Simulation summary

Task: estimate the r2SCAN result for hexagonal beryllium telluride [P6₃mc].
Answer: magnetic moment 0.00 μB per atom

Task: estimate the r2SCAN result for tetragonal ThBeGa₂B [I4mm].
Answer: magnetic moment 0.00 μB per atom

Q: What does PBEsol give for hexagonal BaMg₃Hg₂ [P6/mmm]?
A: The magnetic moment is 0.00 μB per atom.

Q: What does r2SCAN give for rhombohedral CoAlO₃ [R3c]?
A: The magnetic moment is 0.00 μB per atom.

Q: What does r2SCAN+rVV10 give for zinc-blende InSb [F-43m]?
A: The magnetic moment is 0.00 μB per atom.

Task: estimate the rev-vdW-DF2 result for tetragonal Tl₂PtBr₄ [I4/mmm].
Answer: magnetic moment 0.00 μB per atom

Task: estimate the r2SCAN result for orthorhombic La₂Rh₃Si₅ [Ibam].
Answer: magnetic moment 0.00 μB per atom

Q: What does r2SCAN give for tetragonal HfAu₄ [I4/m]?
A: The magnetic moment is 0.00 μB per atom.

Q: What does r2SCAN give for trigonal PdIn₂Te₃ [P-3m1]?
A: The magnetic moment is 0.00 μB per atom.

Task: estimate the r2SCAN result for Tc4PH3 [R3m].
Answer: magnetic moment 0.00 μB per atom

Q: What does r2SCAN give for DyPdSb [F-43m] (remark: 4f moments left out)?
A: The magnetic moment is 0.00 μB per atom.

Task: estimate the r2SCAN result for TlPt2Se3 [P63mc].
Answer: magnetic moment 0.00 μB per atom

Task: estimate the r2SCAN result for Mg6HfO8 [Fm-3m].
Answer: magnetic moment 0.00 μB per atom

Task: estimate the r2SCAN result for orthorhombic CaPbLa₂I₄ [Imm2].
Answer: magnetic moment 0.00 μB per atom

Q: What does r2SCAN+U give for cubic K₂NaVF₆ [Fm-3m] (remark: the magnetic order is undecided)?
A: The magnetic moment is 0.20 μB per atom.

Q: What does r2SCAN+rVV10 give for chalcopyrite lithium gallium telluride?
A: The magnetic moment is 0.00 μB per atom.

Q: What does r2SCAN+D3 give for orthorhombic BeCH₄Cl₂ [Ama2]?
A: The magnetic moment is 0.00 μB per atom.

Task: estimate the r2SCAN result for hexagonal Nd₃ZrSb₅ [P6₃/mcm] (remark: 4f moments left out).
Answer: magnetic moment 0.00 μB per atom

Task: estimate the r2SCAN result for orthorhombic SrCaHgSbAs [Cmc2₁].
Answer: magnetic moment 0.00 μB per atom

Task: estimate the r2SCAN result for Tc3BeAlSi4 [Imm2].
Answer: magnetic moment 0.00 μB per atom

Task: estimate the HSE06+D3 result for AlSiS [R-3m].
Answer: magnetic moment 0.00 μB per atom

Q: What does r2SCAN give for tetragonal YAlSi [I4₁md]?
A: The magnetic moment is 0.00 μB per atom.

Task: estimate the r2SCAN+rVV10 result for rhombohedral silver nitrate [R3c].
Answer: magnetic moment 0.00 μB per atom

Task: estimate the r2SCAN+rVV10 result for MgS2O7 [P-1].
Answer: magnetic moment 0.00 μB per atom

Q: What does rev-vdW-DF2 give for orthorhombic aluminum thiophosphate [I222]?
A: The magnetic moment is 0.00 μB per atom.

Q: What does r2SCAN+rVV10 give for VP2 [C2/m]?
A: The magnetic moment is 0.00 μB per atom.

Q: What does r2SCAN give for trigonal Ca₂LaH₇ [P3m1]?
A: The magnetic moment is 0.00 μB per atom.

Q: What does r2SCAN+U give for orthorhombic Na₂NiF₄ [Pbam] (remark: the magnetic order is undecided)?
A: The magnetic moment is 0.00 μB per atom.

Task: estimate the r2SCAN result for monoclinic Li₂Ge₃ON₄ [Cm].
Answer: magnetic moment 0.00 μB per atom

Q: What does HSE06 give for rhombohedral Ca₂ScSbO₆ [R3]?
A: The magnetic moment is 0.00 μB per atom.

Task: estimate the r2SCAN result for hexagonal LiAu₃ [P6₃/mmc].
Answer: magnetic moment 0.00 μB per atom

Task: estimate the r2SCAN+rVV10 result for Li4Ta2O5 [Pmma].
Answer: magnetic moment 0.00 μB per atom